Computed values

transition-state theory on ωB97M-V//r2SCAN+rVV10 gives the reaction PH2(tBu) → PH(tBu)* + H* (PH2(tBu) = (tert-butyl)phosphine) on amorphous Al₂O₃ surface with an OH density of 7.2 nm⁻² (cell footprint 1.11 nm², gas pressure set to 10 Pa) (remark: r2SCAN+rVV10 missed its lab check on sticking probabilities; one patch of a glass that a learned potential made; the product can fall back, so it assumes a further step that takes 1 s; the slab has a lower form; with estimated vibrations) a base-10 logarithm of the per-site net rate in s⁻¹ at 150 °C, assuming no competing reactions of -28.9, a base-10 logarithm of the per-site net rate in s⁻¹ at 250 °C, assuming no competing reactions of -25.9, a base-10 logarithm of the per-site net rate in s⁻¹ at 350 °C, assuming no competing reactions of -23.9 and a base-10 logarithm of the per-site net rate in s⁻¹ at 450 °C, assuming no competing reactions of -22.4. transition-state theory on rev-vdW-DF2//r2SCAN+rVV10 predicts that the reaction Mo(CO)6 → Mo(CO)5* + CO* at a full inhibitor layer of acetylacetone (enol) (bound by Hacac → C5H7O2* + ½ H2; 2.7 per nm²), less one molecule per cell, on pristine W(110) (cell footprint 1.48 nm², gas pressure set to 10 Pa) (remark: not checked against measurements; the product can fall back, so it assumes a further step that takes 1 s; with estimated vibrations) has a base-10 logarithm of the per-site net rate in s⁻¹ at 150 °C, assuming no competing reactions of -5.8, a base-10 logarithm of the per-site net rate in s⁻¹ at 250 °C, assuming no competing reactions of -4.7 and a base-10 logarithm of the per-site net rate in s⁻¹ at 350 °C, assuming no competing reactions of -4.0. transition-state theory on r2SCAN+rVV10 gives the reaction NH2* + HCOOH → O2CH* + NH3 on a-Si₃N₄ surface bearing 4.3 NH₂ groups and 4.3 NH groups per nm² (cell footprint 1.16 nm², gas pressure set to 10 Pa) (remark: this method missed its lab check on sticking probabilities; its edge-sharing tetrahedra may be unusually reactive; one patch of a glass that a learned potential made; the slab has a lower form) a base-10 logarithm of the per-site net rate in s⁻¹ at 150 °C, assuming no competing reactions of 0.6, a base-10 logarithm of the per-site net rate in s⁻¹ at 250 °C, assuming no competing reactions of 0.5, a base-10 logarithm of the per-site net rate in s⁻¹ at 350 °C, assuming no competing reactions of 0.5 and a base-10 logarithm of the per-site net rate in s⁻¹ at 450 °C, assuming no competing reactions of 0.5. transition-state theory on HSE06-D3(BJ)//r2SCAN+rVV10 gives the reaction Ru(dmbd)(CO)3 → Ru(dmbd)(CO)2* + CO (Ru(dmbd)(CO)3 = tricarbonyl(2,3-dimethylbutadiene)ruthenium) at a full inhibitor layer of acetic acid (bound by AcOH + OH* → C2H3O2* + H2O; 3.4 per nm²), less one molecule per cell, on amorphous SiO₂ surface with an OH density of 4.1 nm⁻² (cell footprint 1.45 nm², gas pressure set to 10 Pa) (remark: not checked against measurements; one patch of a glass that a learned potential made; the slab has a lower form; with estimated vibrations) a base-10 logarithm of the per-site net rate in s⁻¹ at 150 °C, assuming no competing reactions of -14.5, a base-10 logarithm of the per-site net rate in s⁻¹ at 250 °C, assuming no competing reactions of -12.1 and a base-10 logarithm of the per-site net rate in s⁻¹ at 350 °C, assuming no competing reactions of -10.4. transition-state theory on rev-vdW-DF2//r2SCAN+rVV10 gives the reaction [C6H6N]* + MoCl5 → Cl* + [C6H6N]MoCl4 at a full inhibitor layer of aniline (bound by aniline + OH* → C6H6N* + H2O; 4.2 per nm²), less one molecule per cell, on amorphous HfO₂ surface with an OH density of 6.7 nm⁻² (cell footprint 1.19 nm², gas pressure set to 10 Pa) (remark: not checked against measurements; in the adsorbed product the ligand only bridges to the surface; one patch of a glass that a learned potential made; with estimated vibrations) a base-10 logarithm of the per-site net rate in s⁻¹ at 250 °C, assuming no competing reactions of 1.7, a base-10 logarithm of the per-site net rate in s⁻¹ at 400 °C, assuming no competing reactions of 1.0 and a base-10 logarithm of the per-site net rate in s⁻¹ at 550 °C, assuming no competing reactions of 0.6. transition-state theory on r2SCAN+rVV10 predicts that the reaction Ru(CO)3(tmm·H)* + H2 → Ru(CO)2(tmm·H)(H2)* + CO on amorphous TiO₂ (4.1 OH per nm²) with Ru(tmm)(CO)₃ chemisorbed as O-Ru(CO)₃(tmm·H)* via H transfer from O-H* to the tmm ligand (cell footprint 1.46 nm², gas pressure set to 10 Pa) (remark: not checked against measurements; a lower path may exist; one patch of a glass that a learned potential made; with estimated vibrations) has a base-10 logarithm of the per-site net rate in s⁻¹ at 150 °C, assuming no competing reactions of -15.2, a base-10 logarithm of the per-site net rate in s⁻¹ at 250 °C, assuming no competing reactions of -11.6, a base-10 logarithm of the per-site net rate in s⁻¹ at 350 °C, assuming no competing reactions of -9.2 and a base-10 logarithm of the per-site net rate in s⁻¹ at 450 °C, assuming no competing reactions of -7.5. transition-state theory on optB88-vdW//r2SCAN+rVV10 predicts that the reaction [C5H7O2]* + HfCp(NMe2)3 → NMe2* + [C5H7O2]Hf(C5H5)(NMe2)2* (HfCp(NMe2)3 = (cyclopentadienyl)tris(dimethylamido)hafnium) at a full inhibitor layer of acetylacetone (enol) (bound by Hacac → C5H7O2* + ½ H2; 2.7 per nm²), less one molecule per cell, on pristine Cu(111) (cell footprint 1.48 nm², gas pressure set to 10 Pa) (remark: not checked against measurements; a product has no bond to the surface, and might desorb; an unconfirmed saddle; the product can fall back, so it assumes a further step that takes 1 s; with estimated vibrations) has a base-10 logarithm of the per-site net rate in s⁻¹ at 150 °C, assuming no competing reactions of -1.2, a base-10 logarithm of the per-site net rate in s⁻¹ at 250 °C, assuming no competing reactions of -1.9 and a base-10 logarithm of the per-site net rate in s⁻¹ at 350 °C, assuming no competing reactions of -2.8. transition-state theory on rev-vdW-DF2//r2SCAN+rVV10 predicts that the reaction HfCp(OMe)3 → Hf(C5H5)(OMe)2* + OMe* (HfCp(OMe)3 = (cyclopentadienyl)trimethoxohafnium) on pristine Mo(110) (cell footprint 1.12 nm², gas pressure set to 10 Pa) (remark: this method missed its lab check on sticking probabilities; the product can fall back, so it assumes a further step that takes 1 s; with estimated vibrations) has a base-10 logarithm of the per-site net rate in s⁻¹ at 150 °C, assuming no competing reactions of 3.5, a base-10 logarithm of the per-site net rate in s⁻¹ at 250 °C, assuming no competing reactions of 2.7, a base-10 logarithm of the per-site net rate in s⁻¹ at 350 °C, assuming no competing reactions of 2.2 and a base-10 logarithm of the per-site net rate in s⁻¹ at 450 °C, assuming no competing reactions of 1.7.